the reaction HCOOH* → CHOH* + O* on Ru(0001) precovered with 1.9 (EtCp) per nm² (1.59 nm² cell) was studied in harmonic transition-state theory on r2SCAN+rVV10//rev-vdW-DF2 (remark: the same calculation in rev-vdW-DF2 missed its lab check on clean surfaces' barriers; any barrier to entering the layer is left out), where its log10 of the reaction probability per collision from the gas (300 °C, if the layer doesn't block it) equals -2.8. Within harmonic transition-state theory on RPBE//rev-vdW-DF2, the reaction BH3* → BH2* + H* on Rh(111) precovered with 23.8 B per nm² (1.01 nm² cell) (remark: the layer has a lower arrangement that the search missed; the surface itself rearranges; counts from the reactant's rearranged layer; the top may be too high, as its layer is in a higher form than the reactant's) is found to have a log10 of the reaction probability per collision from the gas (300 °C) of 0.0. Within harmonic transition-state theory on optB88-vdW//rev-vdW-DF2, the reaction Mo(CH2CHCH2)Cp(CO)2* → Mo(CH2CHCH2)(CO)2* + (Cp)* on Mo(110) precovered with 1.7 CH2CHCH2 per nm² (surface cell area 1.75 nm²) (remark: the same calculation in rev-vdW-DF2 missed its lab check on clean surfaces' barriers; a lower path may have been missed; only an estimate, as no saddle converged; may be too fast, as any rise to the separated fragments isn't counted; DFT didn't follow the whole path) is found to have a log10 of the reaction probability per collision from the gas (300 °C, if the layer doesn't block it) of 0.0. Within harmonic transition-state theory on optB88-vdW//rev-vdW-DF2, the reaction Ir(MeCp)(chd)* → Ir(chd)* + (MeCp)* on Ir(111) precovered with 1.2 (MeCp) per nm² (1.61 nm² cell, chd: 1,3-cyclohexadiene) (remark: the same calculation in rev-vdW-DF2 missed its lab check on clean surfaces' barriers; the path may rise further; any barrier to entering the layer is left out; only an estimate, as no saddle converged; may be too fast, as any rise to the separated fragments isn't counted) is found to have a log10 of the reaction probability per collision from the gas (300 °C, if the layer doesn't block it) of -6.2. the reaction Co(acac)2* → Co(acac)* + acac* on Al/Co-terminated CoAl(110) precovered with 5.0 CH3 per nm² (1.6 nm² cell, acac: acetylacetonate) was studied in harmonic transition-state theory on RPBE//rev-vdW-DF2 (remark: may include the slab's own magnetism; the layer rearranges into a higher form than its reference, and a lower one may exist; getting through the layer probably has a higher barrier; only an estimate, as no saddle converged; may be too fast, as any rise to the separated fragments isn't counted), where its log10 of the reaction probability per collision from the gas (300 °C, if the layer doesn't block it) equals -22.1. AlH(CH3)2(ads) → AlH(CH3)(ads) + CH3(ads) on θ-CuAl2(001) (Al-terminated, Cu precoverage 21.9 nm⁻²) (surface cell area 1.46 nm²) was studied in harmonic transition-state theory on optB88-vdW//rev-vdW-DF2 (remark: the same calculation in rev-vdW-DF2 missed its lab check on clean surfaces' barriers; the layer has a lower arrangement that the search missed; the surface itself rearranges; counts from the reactant's rearranged layer; the top may be too high, as its layer is in a higher form than the reactant's; the layer is metastable), where its log10 of the reaction probability per collision from the gas (300 °C) equals 0.0. oxygen transfer to the surface (MoOCl4* → MoCl4* + O*) on tetragonal MoSi2(112) with Si termination and an initial O adatom density of 12.1 nm⁻² (surface cell area 1.24 nm²) was studied in harmonic transition-state theory on RPBE//rev-vdW-DF2 (remark: the layer has a lower arrangement that the search missed; the barrier may be too high, as the path starts above the reactants' lowest state; the surface itself rearranges; may include a further rebuilding of the surface; may be too fast, as any rise to the separated fragments isn't counted), where its log10 of the reaction probability per collision from the gas (300 °C, if the layer doesn't block it) equals -17.3. Within harmonic transition-state theory on r2SCAN+rVV10//rev-vdW-DF2, the reaction Ni(acac)2* → Ni(CH3C(O)CC(CH3)O)(acac)* + H* on Al/Ni-terminated NiAl(110) precovered with 2.4 CH3 per nm² (1.64 nm² cell, acac: acetylacetonate) (remark: the same calculation in rev-vdW-DF2 missed its lab check on clean surfaces' barriers; any barrier to entering the layer is left out; may be too fast, as any rise to the separated fragments isn't counted) is found to have a log10 of the reaction probability per collision from the gas (300 °C, if the layer doesn't block it) of -3.6.